First-principles data

Ba₂TlSbO₆ (space group I4/m, #87), under 8 GPa
functional: HSE06
lowest zone-centre optic mode frequency (negative when imaginary): 51.54 1/cm

Al3PAsSb (space group C222)
functional: PET-OMat-S (machine-learned potential)
lowest zone-centre optic mode frequency (negative when imaginary): 72.43 1/cm
lattice thermal conductivity at 300 K, averaged over x, y and z: 24.16 W/(m K)
mean phonon thermal conductivity κph at 300 K, excluding phonon-isotope scattering: 24.43 W/(m K)

VIr₂Zn (space group P4/mmm, #123), -1% equibiaxial strain in (001)
functional: r2SCAN
lowest zone-centre optic mode frequency (negative when imaginary): 85.78 1/cm

Sn₃GeSi (space group R3m, #160), applied [11̄00]–[0001] shear of +1.8%
functional: PBEsol
lowest zone-centre optic mode frequency (negative when imaginary): 28.28 1/cm

InScAu2Si2 (space group P-6m2)
functional: PBEsol
lowest zone-centre optic mode frequency (negative when imaginary): 74.95 1/cm

Ta₂Se (space group P4/nmm, #129), +2% equibiaxial strain in (001)
functional: r2SCAN+D3(BJ)
lowest zone-centre optic mode frequency (negative when imaginary): 45.66 1/cm

Nb₅Al₃ (space group Cmmm, #65), in the unit cell of Nb₅In₃
functional: PBEsol
lowest zone-centre optic mode frequency (negative when imaginary): 124.1 1/cm

NbAuIn₂ (space group P4/mmm, #123)
functional: PBEsol
lowest zone-centre optic mode frequency (negative when imaginary): 78.04 1/cm
ρph(300 K) in the ab plane: 14.77 μΩ·cm
e-ph resistivity at 300 K (I ∥ c): 12.96 μΩ·cm
dimensionless electron–phonon coupling λel-ph: 0.204
electronic mean free path at T = 300 K: 16.68 nm

η-Hf₃N₂, under 4.5 GPa
functional: HSE06
lowest zone-centre optic mode frequency (negative when imaginary): 100.6 1/cm

Rb4I3BrF4 (space group Amm2), +0.5% uniaxial strain along [001]
functional: PBEsol
lowest zone-centre optic mode frequency (negative when imaginary): 33.07 1/cm
orientationally averaged electronic relative permittivity εr,∞: 3.048
long-wavelength index of refraction (isotropic average): 1.746

Cs2Y2S3Te (space group P3m1), -4.5% biaxial strain in the (0001) plane
functional: r2SCAN
lowest zone-centre optic mode frequency (negative when imaginary): 39.48 1/cm
orientationally averaged electronic relative permittivity εr,∞: 5.475
long-wavelength index of refraction (isotropic average): 2.340

sulfur dioxide (space group Aea2, #41), under 2 GPa
functional: rVV10
lowest zone-centre optic mode frequency (negative when imaginary): 87.45 1/cm